Calculated properties

Crystal; Space group; Functional; Formation energy from the elements [eV atom⁻¹]
MnNi4Ga3; P4/mmm; r²SCAN; -0.4
n = 3 Ruddlesden–Popper Sr₄Ti₃O₁₀; -; r²SCAN; -3.4
RbScO₂; R3̄m, #166; r²SCAN; -2.9
Mn3Fe5; Cmmm; r²SCAN; 0.1